Simulation summary

## GaCu₂AgSc₄(101̄0) slab in R3̄m, rhombohedral, 4.0 Å thick film
r2SCAN+D3(BJ) results
workfunction: 3.31 eV

## Zr₂La₂O₅Te₂ in I4/mmm, tetragonal
SevenNet-0 (machine-learned potential) results
cell volume per atom: 20.7 Å^3/atom

## Ni₄RuCo₅Rh₂ in Cm, monoclinic
SevenNet-0 (machine-learned potential) results
bulk modulus: 212 GPa

## tantalum disilicide in P3₁12, trigonal, Ga on the Ta site, 1 of 9 replaced
r2SCAN+SOC results
remark: doubtful: it includes the strain energy of another functional's geometry
substitutional energy: 4.36 eV